First-principles data

We ran r2SCAN meta-GGA on MgRu2O6 in P42/mnm and found that its mean Bader charge on magnesium atoms is 1.77 e, its mean Bader charge on ruthenium atoms is 2.17 e and its mean Bader charge on oxygen atoms is -1.02 e.
When Cu2CdSn3S8 in R-3m is calculated with r2SCAN meta-GGA, the mean Bader charge on copper atoms is 0.55 e, the mean Bader charge on cadmium atoms is 1.03 e, the mean Bader charge on tin atoms is 1.67 e and the mean Bader charge on sulfur atoms is -0.89 e.
When Y3Mg3PdCuAg in P-6 is calculated with r2SCAN meta-GGA, the mean Bader charge on yttrium atoms is 1.54 e, the mean Bader charge on magnesium atoms is 1.24 e, the mean Bader charge on palladium atoms is -2.91 e, the mean Bader charge on copper atoms is -3.07 e and the mean Bader charge on silver atoms is -2.38 e.
We ran r2SCAN meta-GGA on Ba4MgSb3O12 in Im-3m and found that its mean Bader charge on barium atoms is 1.59 e, its mean Bader charge on magnesium atoms is 1.77 e, its mean Bader charge on antimony atoms is 2.82 e and its mean Bader charge on oxygen atoms is -1.38 e.
We ran r2SCAN meta-GGA on NaNO in P21/c and found that its mean Bader charge on sodium atoms is 0.89 e, its mean Bader charge on nitrogen atoms is -0.04 e and its mean Bader charge on oxygen atoms is -0.84 e.
We ran r2SCAN meta-GGA on Ca3FeN3 in Cmcm and found that its mean Bader charge on calcium atoms is 1.43 e, its mean Bader charge on iron atoms is 0.79 e and its mean Bader charge on nitrogen atoms is -1.70 e.
We ran r2SCAN meta-GGA on PdPtCuSn in F-43m and found that its mean Bader charge on palladium atoms is -0.37 e, its mean Bader charge on platinum atoms is -0.87 e, its mean Bader charge on copper atoms is 0.30 e and its mean Bader charge on tin atoms is 0.94 e.
We ran r2SCAN meta-GGA on Pt2ZnGa3 in Pmc21 and found that its mean Bader charge on platinum atoms is -1.17 e, its mean Bader charge on zinc atoms is 0.51 e and its mean Bader charge on gallium atoms is 0.61 e.
We ran r2SCAN meta-GGA on PdCu4Ge in C2/m and found that its mean Bader charge on palladium atoms is -0.42 e, its mean Bader charge on copper atoms is 0.09 e and its mean Bader charge on germanium atoms is 0.07 e.
When Pb4As2S6ICl in Pmn21 is calculated with r2SCAN+rVV10, the mean Bader charge on lead atoms is 1.12 e, the mean Bader charge on arsenic atoms is 0.80 e, the mean Bader charge on sulfur atoms is -0.80 e, the mean Bader charge on iodine atoms is -0.52 e and the mean Bader charge on chlorine atoms is -0.71 e.
When monoclinic ilvaite CaFe3Si2O8(OH) is calculated with r2SCAN+U, the mean Bader charge on calcium atoms is 1.64 e, the mean Bader charge on iron atoms is 1.64 e, the mean Bader charge on hydrogen atoms is 0.64 e, the mean Bader charge on silicon atoms is 3.31 e and the mean Bader charge on oxygen atoms is -1.54 e.
When CaLa4Sb5 in Immm is calculated with r2SCAN+rVV10, the mean Bader charge on calcium atoms is 1.43 e, the mean Bader charge on lanthanum atoms is 1.59 e and the mean Bader charge on antimony atoms is -1.56 e.
When MnRh5Pd2 in I4/mmm is calculated with r2SCAN meta-GGA, the mean Bader charge on manganese atoms is 0.93 e, the mean Bader charge on rhodium atoms is -0.15 e and the mean Bader charge on palladium atoms is -0.08 e.
We ran r2SCAN meta-GGA on Sc2AgAl9 in P4/mmm and found that its mean Bader charge on scandium atoms is 1.26 e, its mean Bader charge on silver atoms is -1.02 e and its mean Bader charge on aluminum atoms is -0.17 e.
When Pb2TiVO6 in I4mm is calculated with r2SCAN+U, the mean Bader charge on lead atoms is 1.42 e, the mean Bader charge on titanium atoms is 2.30 e, the mean Bader charge on vanadium atoms is 2.15 e and the mean Bader charge on oxygen atoms is -1.22 e.
We ran r2SCAN meta-GGA on Rh2Ir in I4/mmm and found that its mean Bader charge on rhodium atoms is 0.04 e and its mean Bader charge on iridium atoms is -0.08 e.